DFT results

crystal, symmetry, functional, theoretical bandgap [eV]
Zr₄B₂SbS, P6̄m2, hybrid DFT (HSE06), 0.00
Cu₂ZnSnS₂Se₂, Fmm2, hybrid DFT (HSE06), 0.91